DFT results

We ran PBEsol+DMFT on CrN4NbTi2 (P2/m) and found that its largest long-lived d-shell local moment in the paramagnetic state is 1.787 μ_B and its largest instantaneous d-shell moment m_inst is 2.393 μ_B.

We ran r2SCAN meta-GGA on a neutral vacancy on the fluorine sublattice in F6GaY (Fm-3m) (32 atoms per supercell) and found that its largest host-atom relaxation distance is 0.277 Å.

When Co2SnU2 (P4/mbm) is calculated with MS0 (remark: doubtful), the ΔE_f is -0.06 eV/atom.

When a lead atom occupying an aluminum lattice site in purple plague (AuAl2) (Fm-3m) (substituted fraction x = 1/16) is calculated with HSE06 hybrid DFT, the N(E) within ~0.4 eV of E_F is 0.246 states/eV per atom.

When AuBa2Cu3P8 (C2) is calculated with MACE-MPA-0 (machine-learned potential), the ω_max(Γ) of the simulation cell is 357.3 cm-1 and the ΔH_mix relative to BaAu2P4 (Fddd) and BaCu2P4 (Fddd) is 2.146 meV per atom.

When the (101) Au4Fe surface (I4/mmm) (d_slab = 8.4 Å) is calculated with GGA-PBEsol, the workfunction is 5.07 eV.

When half-Heusler PtSbTm is calculated with DFT-LDA, the N(E) within ~0.2 eV of E_F is 5.440 states/eV per atom, the Fermi-surface average of v_F is 0.453 10⁵ m/s, the spin polarisation near the Fermi level is -92.36 % and the maximum local spin moment is 1.531 μ_B.

When the (010) Ge4HfSc surface (Amm2) (d_slab = 3.8 Å) is calculated with HSE06 hybrid DFT (remark: doubtful), the workfunction is 4.53 eV.

When CI2Y2 (R-3m) is calculated with vdW-DF2, the CBM effective mass is 0.49 m_e.

We ran r²SCAN-L on S3Sb4Sc4Se (I4mm) (remark: doubtful: it includes the strain energy of another functional's geometry) and found that its ΔE_f is -1.16 eV/atom.

We ran HSE06 hybrid DFT on a zinc atom occupying a silver lattice site in AgCu6 (R-3) (substituted fraction x = 1/4) and found that its N(E) within ~0.4 eV of E_F is 0.230 states/eV per atom.

When the (010) CuIn3 surface (P2_1/m) (d_slab = 3.9 Å) is calculated with r2SCAN meta-GGA, the average nearest-neighbour interatomic distance is 2.861 Å, the film thickness t from the outermost nuclear positions is 3.310 Å and the minimum interatomic distance is 2.856 Å.

We ran TPSS on a neutral vacancy on the antimony sublattice (site 4 of 4) in As2Ga7PSb4 (Imm2) (28 atoms per supercell, pure elements as reference) (remark: doubtful: it includes the strain energy of another functional's geometry) and found that its formation enthalpy is 2.13 eV.

We ran mBEEF on Al4As3In2Sb3 (P1) and found that its calculated largest eigenvalue gap in the neighborhood of the Fermi level is 0.722 eV and its calculated HOMO-LUMO gap is 0.722 eV.

We ran BEEF-vdW on Mo6NbTi (Amm2) and found that its N(E) within ~0.4 eV of E_F is 0.650 states/eV per atom.

We ran r2SCAN meta-GGA on B substituting for C in TiC2O6 (P21/c) (25% B) (remark: doubtful: it relaxed to a cell whose proportions differ from the given one's by over 8%) and found that its net spin magnetic moment per cell is 1 μ_B and its maximum local spin moment is 0.272 μ_B.

We ran HSE06 hybrid DFT on the (110) L21 AlPd2Sc surface (d_slab = 8.9 Å) and found that its calculated E_gap is 0.00 eV.

When a neutral hydrogen interstitial defect in Cl6IrK2Na (I4/m) (30 atoms per supercell) is calculated with N12, the net spin magnetic moment per cell is 1 μ_B and the maximum local spin moment is 0.548 μ_B.

When Nb15Ru (Pm-3m) is calculated with HISS, the N(E) within ~0.4 eV of E_F is 1.014 states/eV per atom.

When a bismuth atom occupying a platinum lattice site (site 3 of 3) in Pt3Se5Te3V (P3m1) (substituted fraction x = 1/9) is calculated with HSE12, the net spin magnetic moment per cell is 6.009 μ_B and the maximum local spin moment is 1.972 μ_B.

We ran HSE06 hybrid DFT on a neutral vacancy on the aluminum sublattice in AlCoIrTa (P4mm) (32 atoms per supercell, pure elements as reference) (remark: doubtful: it includes the strain energy of another functional's geometry) and found that its formation enthalpy is 4.34 eV.

When the (10-10) GeNaP surface (P6_3mc) (d_slab = 12.5 Å) is calculated with GGA-PBEsol, the EA is 3.75 eV.

When an antimony atom occupying a tellurium lattice site in Ga2SeTe (P-6m2) (substituted fraction x = 1/8) is calculated with PET-OMat-S+D3(BJ) (machine-learned potential), the substitution energy is 1.14 eV.

When La3In2Ga2 (C2/m) is calculated with PET-OMat-S (machine-learned potential), the arithmetic mean of the Voigt and Reuss shear moduli is 25.35 GPa, the Hill Young's modulus E_H is 64.73 GPa, the Poisson's ratio (Voigt–Reuss–Hill average) is 0.277, the polycrystalline longitudinal sound velocity is 3.572 km/s, the v_t (polycrystal) is 1.986 km/s and the θ_D from elastic constants is 214.3 K.

When In substituting for Ga in Nb2GaC (R-3m) (1 in 7) is calculated with GGA-PBEsol, the substitution energy is 0.45 eV.

When the (100) Pd2Pt8Rh surface (C2/m) (d_slab = 13.6 Å) is calculated with MVS, the N(E) within ~0.2 eV of E_F is 1.606 states/eV per atom.

When the (001) Nb2W surface (I4/mmm) (d_slab = 19.4 Å) is calculated with SG4, the surface energy is 2.87 J m-2.

When the (100) Au3V surface (P4/nmm) (d_slab = 9.3 Å) is calculated with r²SCAN+SOC, the N(E) within ~0.2 eV of E_F is 0.455 states/eV per atom.

When a palladium atom occupying a germanium lattice site in Bi2GeTe4 (R-3m) (substituted fraction x = 1/4) is calculated with DFT-LDA (remark: doubtful), the net spin magnetic moment per cell is 0.457 μ_B and the maximum local spin moment is 0.123 μ_B.

We ran BEEF-vdW on Ta2WSe4Te2 (P3m1) (remark: doubtful: the cell's symmetry or starting geometry may have kept it from a lower structure) and found that its N(E) within ~0.4 eV of E_F is 0.586 states/eV per atom.

We ran r2SCAN meta-GGA on a neutral cobalt-on-iridium antisite defect in Al5Co2IrNi2 (P4mm) (40 atoms per supercell, pure elements as reference) and found that its formation enthalpy is 0.99 eV.

We ran HSE12s on Mo3ReS10Ta (Cm) and found that its calculated minimum direct band gap is 0.923 eV and its directional harmonic mean hole mass ⟨1/m_h*⟩⁻¹ is 1.213 m_e.